First-principles data

Compound & Case & Theory & Remark & Ru 3d5/2 core-level binding energy (CLBE, Fermi-level reference, aligned to one measured peak) [eV] & Ru 3d5/2 BE shift from the substrate signal [eV] \\
\hline
bare Ru(0001) & surface Ru atom (bonded to 9 Ru, and to O of the adsorbate; 0.1 Å above the adsorbate-free surface's top heavy atom; one of 3 alike) beside intact adsorbed Ti(OiPr)4, coverage 0.63 per nm² & RPBE ΔSCF on r2SCAN+rVV10 geometries & its lab check passed, but had no case like this & 279.82 & -0.17 \\